Computed values

| Formula | Space group | Case | Method | Remark | E_f [eV] |
|---|---|---|---|---|---|
| Cd4Se3S | P-43m | neutral Se vacancy defect, 32-site supercell, all Δμ = 0 relative to the elemental phases | PBEsol+D3 | doubtful: it includes the strain energy of another functional's geometry | 3.1 |
| NbHf3O8 | Pmm2 | neutral Hf vacancy defect (site 1 of 2), 24-site supercell, all Δμ = 0 relative to the elemental phases | DFT-PBE | doubtful: it includes the strain energy of another functional's geometry | 10.2 |
| Ge7Si | R3m | neutral Ge vacancy defect (site 2 of 7), 32-site supercell, μ_Ge at the Ge-rich limit | MACE-MPA-0 (machine-learned potential) | - | 1.9 |
| Ru | Fm-3m | neutral Ru interstitial, 27-atom cell, from the pure elements | DFT-PBE | doubtful: it includes the strain energy of another functional's geometry | 10.5 |
| Pb3SnS4 | Cmmm | neutral S vacancy defect (next to 5 Pb and 1 Sn), 32-site supercell, all Δμ = 0 relative to the elemental phases | PET-OMat-S (machine-learned potential) | - | 2.1 |
| Nb3CN2 | R32 | neutral C-on-N antisite, 24-atom cell, from the pure elements | DFT (LDA) | - | 2.8 |
| NbYO4 | P21 | neutral Nb vacancy defect, 24-site supercell, all Δμ = 0 relative to the elemental phases | DFT-PBE | doubtful: it includes the strain energy of another functional's geometry | 15.0 |
| Pb4Ti2Sb2O13 | Imm2 | neutral Sb vacancy, 42-atom cell, from the pure elements | DFT-PBE | doubtful | 10.2 |
| ScInN2 | P4/mmm | neutral N vacancy (next to 4 In and 2 Sc), 32-atom cell, from the pure elements | DFT-r2SCAN | - | 2.4 |
| orthorhombic Sb2Se3 | Pnma | neutral Sb vacancy defect (6-fold site), 40-site supercell, μ_Sb at the Sb-rich limit | r2SCAN+rVV10 | doubtful: it includes the strain energy of another functional's geometry | 2.9 |
| TaNb2N3 | P-6m2 | neutral Ta vacancy, 24-atom cell, from the pure elements | DFT-r2SCAN | doubtful: it includes the strain energy of another functional's geometry | 4.1 |
| AlGa2As3 | Imm2 | neutral Al-on-Ga antisite, 30-site supercell, all Δμ = 0 relative to the elemental phases | PET-OMAD-S (machine-learned potential) | - | -0.2 |
| YAlSi | Cmcm | neutral Si vacancy, 36-atom cell, from the pure elements | PET-OMat-S (machine-learned potential) | - | 1.4 |
| Pt5S4Se6 | P1 | neutral Pt vacancy (site 1 of 5), 30-atom cell, from the pure elements | optB88-vdW | doubtful: it includes the strain energy of another functional's geometry | 2.6 |
| Ge2BiSbTe5 | R3m | neutral F interstitial, 36-site supercell, all Δμ = 0 relative to the elemental phases | rVV10 | - | -2.1 |
| ZnCdS2 | P3m1 | neutral interstitial Zn, 36-site supercell, all Δμ = 0 relative to the elemental phases | PET-OMat-S (machine-learned potential) | - | 2.1 |
| WSSe | P-6m2 | neutral S vacancy (site 1 of 2), 48-atom cell, from the pure elements | PET-OMat-S+D3(BJ) (machine-learned potential) | - | 3.8 |
| SnMg2GeO6 | R3 | neutral Mg vacancy defect (site 2 of 2), 40-site supercell, all Δμ = 0 relative to the elemental phases | DFT-PBEsol | doubtful: it includes the strain energy of another functional's geometry | 8.9 |
| ZrSSe | - | neutral Zr vacancy defect (next to 2 S and 4 Se) in a sheet, 36-site supercell, all Δμ = 0 relative to the elemental phases | PET-OMat-S (machine-learned potential) | - | 6.2 |
| ZrTiS2Se2 | P-3m1 | neutral O interstitial, 24-site supercell, all Δμ = 0 relative to the elemental phases | r2SCAN+rVV10 | - | 1.2 |
| NiCoSi4 | R-3m | neutral Co vacancy defect, 24-site supercell, all Δμ = 0 relative to the elemental phases | DFT (LDA) | doubtful: it includes the strain energy of another functional's geometry | 3.4 |
| SnIn2Ag9 | P2/m | neutral Ag vacancy defect (site 2 of 4), 24-site supercell, all Δμ = 0 relative to the elemental phases | DFT-PBEsol | - | 0.6 |
| Mo3WS8 | Pmm2 | neutral Mo vacancy defect (site 3 of 3), 24-site supercell, all Δμ = 0 relative to the elemental phases | DFT-PBE | doubtful: it includes the strain energy of another functional's geometry | 6.6 |
| Ga8TeSe7 | P3m1 | neutral Se vacancy (site 1 of 7), 48-atom cell, from the pure elements | PBE+D3(BJ) | - | 3.0 |
| H2MnO2 | C2/m | neutral H vacancy, 30-atom cell, from the pure elements | rSCAN | doubtful: it includes the strain energy of another functional's geometry | 0.8 |
| Sn3GeSi2 | P3m1 | neutral Ge-on-Sn antisite (next to 3 Si and 1 Sn), 24-site supercell, all Δμ = 0 relative to the elemental phases | DFT-PBEsol | - | 0.1 |
| demicheleite-(I) (BiSI) | - | neutral Bi vacancy defect, 24-site supercell, all Δμ = 0 relative to the elemental phases | PBEsol+D3(BJ) | doubtful: it relaxed to a cell whose proportions differ from the given one's by over 8% | 3.3 |
| Al3BN4 | Cmc21 | neutral Cu interstitial, 32-site supercell, all Δμ = 0 relative to the elemental phases | PET-OMat-S+D3(BJ) (machine-learned potential) | - | 5.4 |
| ZnSiN2 | R3m | neutral Zn vacancy defect, 28-site supercell, all Δμ = 0 relative to the elemental phases | DFT-PBE | - | 3.3 |
| ZrO2 | Pca21 | neutral Zr vacancy, 24-atom cell, O-rich | DFT-PBEsol | doubtful | 5.7 |
| Ga4TeSe3 | P3m1 | neutral Se vacancy defect (site 2 of 3), 32-site supercell, all Δμ = 0 relative to the elemental phases | PBE+D3(BJ) | doubtful | 3.1 |
| Ga2AsSb | R3m | neutral H interstitial, 32-atom cell, from the pure elements | DFT (LDA) | doubtful: it includes the strain energy of another functional's geometry | 1.1 |